Calculated properties

With a mean-field microkinetic model on rev-vdW-DF2 (worse than guessing on published processes), we obtain for thermal ALD of Mo3Si on Si-terminated Mo3Si(110) from MoCl5, then SiH3N(CH3)2 (doses: 10 Pa for 2 s then 100 Pa for 10 s, with 5 s purges) (remark: this model missed its lab check; some by-products' volatility is assumed; saturation is unsure, as dense layers rebuild the surface; by-products leave only because the model's crowding weakens their binding; self-limited growth, off the film's composition, with solid C favoured; the amount may depend on the film's assumed reach) a net Mo growth per cycle at 400 °C of 3.1 atoms/nm² and a net Si growth per cycle at 400 °C of 6.3 atoms/nm².

With a mean-field microkinetic model on r2SCAN+rVV10//rev-vdW-DF2 (worse than guessing on published processes), we obtain for a thermal ALD process for Mo₂N with a MoBr₄ dose, then a (CH₃)₃CNH₂ dose, on Mo/N-terminated β-Mo₂N(001) (doses: 10 Pa for 2 s then 100 Pa for 10 s, with 5 s purges) (remark: this model missed its lab check; the model lacks some of a nitride's states, so a lack of growth may be false; growth from the precursor alone may be false; no growth of Mo2N, with solid MoBr2 favoured; that may be false, as this functional puts deposition too far uphill) a net Mo growth per cycle at 100 °C of 0.00 atoms/nm², a net N growth per cycle at 100 °C of 0.00 atoms/nm², a net Mo growth per cycle at 200 °C of 0.00 atoms/nm² and a net N growth per cycle at 200 °C of 0.00 atoms/nm².

Calculations on thermal (non-plasma) ALD of MoSi₂ on the Mo/Si-terminated tetragonal MoSi₂(110) surface, MoBr₄ first, then SiCl₄, then H₂ (doses: 10 Pa for 2 s then 100 Pa for 10 s then 100 Pa for 10 s, with 5 s purges) with a mean-field microkinetic model on rev-vdW-DF2 (worse than guessing on published processes) (remark: this model missed its lab check; growth from the precursor alone may be false; no growth of MoSi2; that may be false, as this functional puts deposition too far uphill) yield a net Mo growth per cycle at 100 °C of 0.00 atoms/nm² and a net Si growth per cycle at 100 °C of 0.0091 atoms/nm².

With a mean-field microkinetic model on optB88-vdW//rev-vdW-DF2 (worse than guessing on published processes), we obtain for thermal ALD of Mo on Mo(111) from MoO2(acac)2, then HCOOH (doses: 10 Pa for 2 s then 100 Pa for 10 s, with 5 s purges, acac: acetylacetonate) (remark: this model missed its lab check; the precursor already loosens a ligand as it lands; the model has no sink for the precursor's carbon, so any that stays limits growth; a real surface may go on oxidising; no growth of Mo, with solid MoO2 favoured; that may be false, as this functional puts deposition too far uphill) a net Mo growth per cycle at 300 °C of 0.032 atoms/nm² and a net Mo growth per cycle at 400 °C of 0.00 atoms/nm².